1. C6H2KN3O7 (P21/m), holes: r²SCAN+SOC Seebeck coefficient at 300 K (doping 1e+18 per cm³) 666 μV/K, Seebeck coefficient at 300 K (doping 1e+19 per cm³) 468 μV/K, Seebeck coefficient at 300 K (doping 1e+20 per cm³) 272 μV/K, Seebeck coefficient at 300 K (doping 1e+21 per cm³) 86 μV/K